Computed values

Task: estimate the HSE06 result for Si on Hf's site in monoclinic HfO2 in P21/c (charge -2).
Answer: distance between Si and its nearest O neighbour 1.75 Å, bond-stretching force constant k between Si and its nearest O neighbor 8.8 eV/Å², distance between Si and its 2nd closest neighboring O atom 1.76 Å, bond-stretching force constant between silicon and its 2nd closest oxygen atom 8.2 eV/Å², Si–O distance (3rd nearest O atom) 1.83 Å and k_stretch(Si–O) for the 3rd nearest O 4.7 eV/Å²